Simulation summary

BPSG dielectric containing three boron and two phosphorus atoms per 14 silicon atoms (represented by Si₂₈B₆P₄O₇₅), reaction Si-O + H2 → Si-H + H-O of one molecule with one Si-O bond, one representative site, d(Si–O) = 1.62 Å, ∠Si–O–Si = 143°, attacked Si bound to 4 O, leaving O to 2 Si by r²SCAN+rVV10 (remark: not checked against measurements; the glass is a bond-switching model) -> energy of the molecule beside the bond before it reacts (relative to the free gas and the empty glass) 0.01 eV
H-containing amorphous SiOCN (11 at.% H, simulated as Si₄₀O₄₀N₁₈C₁₀H₁₄), reaction Si-O + HF → Si-F + H-O of one molecule with one Si-O bond, at a single typical bond 1.63 Å long, where the attacked Si has 2 Si–O, 1 Si–N and 1 Si–C bonds and the leaving O has 2 O–Si bonds 126° apart by PBE0-D3(BJ) on r²SCAN+rVV10 geometries (remark: not checked against measurements; the glass is a bond-switching model) -> energy of the molecule beside the bond before it reacts (relative to the free gas and the empty glass) -0.70 eV
organosilicate glass (SiCOH) with CH3/Si = 2/3 (Si₂₇C₁₈O₄₅H₅₄ model), reaction Si-CH3 + H2S → Si-SH + CH4 of one molecule with one Si-CH3 bond, one representative site, d(Si–C) = 1.84 Å, attacked Si bound to 3 O + 1 C, leaving C to 3 H + 1 Si, ∠Si–C–X = 111°, 111°, 111° by PBE0-D3(BJ) on r²SCAN+rVV10 geometries (remark: not checked against measurements; the glass is a bond-switching model) -> energy of the molecule beside the bond before it reacts (relative to the free gas and the empty glass) -0.13 eV
hydrogenated amorphous SiCN with 39 atomic percent hydrogen (simulated as Si₃₆N₂₂C₂₈H₅₄), reaction Si-C + H2S → Si-SH + H-C of one molecule with one Si-C bond, Si–C scission at a site chosen as representative, 1.85 Å bond, target Si bound to 1 H, 1 N and 2 C, leaving-group C to 1 H and 3 Si at 106°, 110° and 116° to the cleaved bond by r²SCAN on r²SCAN+rVV10 geometries (remark: not checked against measurements; the glass is a bond-switching model) -> energy of the molecule beside the bond before it reacts (relative to the free gas and the empty glass) 0.11 eV